First-principles data

Calculations on BiCuF₅ (C2/c, #15) with r2SCAN+U yield a Cu-site μ_spin magnitude (incl. SOC) of 0.79 μB.